Simulation summary

Crystal, Space group, Functional, Remark, ΔE_mix vs. Cc In2GaAs3 and Cc Al2GaAs3 [meV/atom]
triclinic AlIn3Ga2As6, "P1, No. 1", PBEsol+D3(BJ), doubtful: it includes the strain energy of another functional's geometry, 3.766